B2GP-PLYP-D3(BJ)//ωB97X-D3(BJ) predicts that gas-phase Mn(CO)5⁺ production via e⁻ + Mn(CF3)(CO)5 → Mn(CO)5⁺ + CF3 + 2e⁻ (remark: not checked against measurements) has a thermochemical threshold E_th(0 K) of 10.42 eV. PBE0-D3(BJ)//ωB97X-D3(BJ) predicts that the gas-phase dissociative ionization e⁻ + Ti(NHMe)(NMe2)3 → Ti(NHMe)(NMe2)2⁺ + NMe2 + 2 e⁻ (remark: not checked against measurements) has a thermochemical threshold E_th(0 K) of 8.90 eV. r²SCAN-D4//ωB97X-D3(BJ) predicts that the gas-phase ion-pair formation e⁻ + SbCl2(OSiMe3) → SbCl(OSiMe3)⁺ + Cl⁻ + e⁻ (remark: not checked against measurements) has a thermochemical threshold E_th(0 K) of 7.39 eV. CCSD(T)//ωB97X-D3(BJ) gives the gas-phase dissociative ionization e⁻ + ZnMe2(NCMe) → ZnMe(NCMe) + CH3⁺ + 2 e⁻ (NCMe: acetonitrile) (remark: not checked against measurements) a thermochemical threshold E_th(0 K) of 13.01 eV. r²SCAN-D4//ωB97X-D3(BJ) gives the gas-phase dissociative ionization e⁻ + SiCl3(hfac) → SiCl3⁺ + hfac + 2 e⁻ (hfac: hexafluoroacetylacetonato) (remark: not checked against measurements) a thermochemical threshold E_th(0 K) of 11.89 eV. PBE0-D3(BJ)//ωB97X-D3(BJ) predicts that the gas-phase dissociative electron attachment e⁻ + Nb(SiMe3)F4 → Nb(SiMe3)F3⁻ + F (remark: not checked against measurements) has a thermochemical threshold E_th(0 K) of 3.82 eV. B2GP-PLYP-D3(BJ)//ωB97X-D3(BJ) gives the gas-phase dissociative electron attachment e⁻ + PdCp2 → PdCp⁻ (rearranged) + Cp (remark: not checked against measurements; a ground state's spin is unsure) a thermochemical threshold E_th(0 K) of 1.15 eV. CCSD(T)//ωB97X-D3(BJ) predicts that the gas-phase dissociative ionization e⁻ + Sn(OMe)4 → Sn(OMe)3⁺ + OCH3 + 2 e⁻ (remark: not checked against measurements) has a thermochemical threshold E_th(0 K) of 10.79 eV. CCSD(T)//ωB97X-D3(BJ) predicts that the gas-phase dissociative electron attachment e⁻ + Nb(vinyl)F4 → NbF4 + C2H3⁻ (remark: not checked against measurements) has a thermochemical threshold E_th(0 K) of 2.10 eV. B2GP-PLYP-D3(BJ)//ωB97X-D3(BJ) predicts that the gas-phase ion-pair formation e⁻ + YCp2Br → YCpBr⁺ + Cp⁻ + e⁻ (remark: not checked against measurements) has a thermochemical threshold E_th(0 K) of 8.46 eV. B2GP-PLYP-D3(BJ)//ωB97X-D3(BJ) predicts that the gas-phase dissociative electron attachment e⁻ + CoCp(SMe2) → CoCp⁻ + Me2S (remark: not checked against measurements; a structure keeps a stray imaginary mode) has a thermochemical threshold E_th(0 K) of 0.75 eV. B2GP-PLYP-D3(BJ)//ωB97X-D3(BJ) predicts that the gas-phase dissociative electron attachment e⁻ + MnCp(CO)(N2) → Mn(CO)(N2) + Cp⁻ (remark: not checked against measurements; a ground state's spin is unsure; spin-contaminated) has a thermochemical threshold E_th(0 K) of 1.57 eV. ωB97M-V//ωB97X-D3(BJ) gives the gas-phase dissociative ionization e⁻ + La(NH2)(NMe2)2 → La(NH2)(NMe2) + NMe2⁺ (rearranged) + 2 e⁻ (remark: not checked against measurements) a thermochemical threshold E_th(0 K) of 9.28 eV. CCSD(T)//ωB97X-D3(BJ) gives the gas-phase ion-pair formation e⁻ + SnEt2Cl → SnEt2⁺ + Cl⁻ + e⁻ (remark: not checked against measurements) a thermochemical threshold E_th(0 K) of 6.97 eV. PBE0-D3(BJ)//ωB97X-D3(BJ) predicts that electron-impact ion-pair formation from gas-phase VCl3(NiPr2) giving rearranged VCl2(NiPr2)⁺ and Cl⁻ (remark: not checked against measurements; a ground state's spin is unsure) has a thermochemical threshold E_th(0 K) of 7.38 eV. r²SCAN-D4//ωB97X-D3(BJ) gives the gas-phase dissociative ionization e⁻ + HfMe(NMe2) → HfMe + NMe2⁺ (rearranged) + 2 e⁻ (remark: not checked against measurements; the spin-orbit correction may lower a closed shell slightly too much) a thermochemical threshold E_th(0 K) of 9.89 eV.